DFT results

When a Ta-on-Cu substitution (Ta_Cu) in η-Ti4Cu2O (1 out of 8) is calculated with HSE06 hybrid DFT, the density of states within about 0.4 eV of the Fermi level is 0.355 states/eV per atom, the spin polarisation near the Fermi level is -1.98 %, the net spin moment of the cell is 7.209 μB and the largest spin moment on one atom is 0.567 μB.
We ran DFT (PBEsol) on a neutral Al vacancy defect (Vac_Al) in Ba2Al (space group I4/mmm) (Al-rich limit, 27-atom supercell) (remark: doubtful) and found that its formation energy is 0.57 eV.
When a (110)-oriented Y5Cu4Al surface (space group P4/mmm) (9.7 Å slab) is calculated with DFT (PBEsol), the surface energy is 1.21 J/m².
We ran optB88-vdW on a (10-10)-oriented Sc3Rh2PdGa3 surface (space group P-62m) (6.2 Å slab) (remark: doubtful) and found that its density of states within about 0.2 eV of the Fermi level is 0.696 states/eV per atom.
We ran DFT (PBEsol) on Cu3NiTe4 (space group P-43m) and found that its density of states within about 0.4 eV of the Fermi level is 0.690 states/eV per atom, its shear modulus (Hill average) is 12.14 GPa, its Young's modulus (Hill average) is 32.42 GPa, its elastic constant C11 is 42.42 GPa, its elastic constant C12 is 27.85 GPa and its elastic constant C44 is 17.10 GPa.
We ran r2SCAN+rVV10 on a (010)-oriented TiNbNi surface (space group Ima2) (12.1 Å slab) and found that its work function is 3.59 eV.
We ran HSE06 hybrid DFT on LaYSc2O8 (space group Cm) (remark: doubtful: it includes the strain energy of another functional's geometry) and found that its energy of mixing from YScO4 and LaScO4 in the Cm structure is 12.85 meV/atom.
We ran r2SCAN meta-GGA on an Al-on-Fe substitution (Al_Fe) in Fe3Se4 (space group R-3) (1 out of 12) and found that its density of states within about 0.4 eV of the Fermi level is 0.528 states/eV per atom, its spin polarisation near the Fermi level is -2.73 %, its net spin moment of the cell is 29.07 μB and its largest spin moment on one atom is 2.883 μB.
When HfPd5In4 (space group P4/mmm) is calculated with BEEF-vdW (remark: doubtful: it includes the strain energy of another functional's geometry), the formation energy is -0.51 eV per atom.
We ran r2SCAN meta-GGA on a Pb-on-Zr substitution (Pb_Zr) in ZrTe (space group P-6m2) (1 out of 18) and found that its substitution energy is 3.12 eV.
We ran r2SCAN meta-GGA on a (0001)-oriented ZrCu3 surface (space group P6_3/mmc) (10.4 Å slab) and found that its work function is 4.24 eV.
When the neutral As self-interstitial (As_i) in In4Ga3As4Sb3 (space group Cm) (42-atom simulation cell, with respect to the elemental phases) is calculated with r2SCAN meta-GGA (remark: doubtful: the cell, or its vacuum, may be too small for this result), the formation energy is 2.80 eV.
We ran BEEF-vdW on a neutral Pd vacancy (next to 6 Cu and 6 Pd) in Pd5Cu4 (space group I4/mmm) (27-atom cell, Cu-rich) (remark: doubtful: it includes the strain energy of another functional's geometry) and found that its formation energy is 0.64 eV.
We ran DFT (PBEsol) on Ba2CuTeO6 (space group I4/mmm) (remark: doubtful: two programs disagree under PBEsol) and found that its spin polarisation near the Fermi level is -33.97 %.
When a Cl-on-Te substitution (Cl_Te) (site 3 of 3) in MgTe (space group R3m) (1 out of 12) is calculated with mBJ (remark: doubtful: the moment doesn't fit the electron count, so bands are partly filled on this k-mesh), the net spin moment of the cell is 0.556 μB and the largest spin moment on one atom is 0.021 μB.
When Lu substituting for Ca in CaHfSiO5 (space group C2/c) (25% Lu) is calculated with DD-r2SCANH, the calculated widest gap near the Fermi level is 6.995 eV and the calculated gap between filled and empty levels is 0.000 eV.